Simulation summary

According to HSEsol, Ge2Hf(0001) (P6222) (21.0-Å-thick slab) has a near-Fermi-level density of states (DOS, window half-width ≈ 0.2 eV) of 0.368 states/eV per atom.
At the DFT (PBEsol) level, Cu at the Mn position in Cs2MnSnTe4 (P-1) (1 out of 4) shows a ΔE_sub of 0.50 eV.